Within RPBE, the coincidence interface of Cu(111) with N-terminated wurtzite AlN(000-1) (matched at 13:9 surface cells, rotated by 13.9°, AlN strained by -2.2% and -2.2%) (remark: the same calculation in r2SCAN missed its lab check; an idealized interface; the clean interface may be only metastable) is found to have a work of adhesion of 2.43 J/m² and a work of separation (each face keeping its interfacial atoms) of 3.01 J/m².

Within r²SCAN, the fcc Cu(111) / 4 atomic planes of hcp Ti(0001) / fcc Cu(111) junction (listed from the bottom up, matched at 4:3:4 surface cells, strained by up to 0.4%, each crystal's close-packed rows turned from the last one's by 30° then 30°, the two leads twinned) (remark: this method missed its lab check; an idealized interface) is found to have a work of adhesion (between the Ti and the upper Cu) of 3.36 J/m².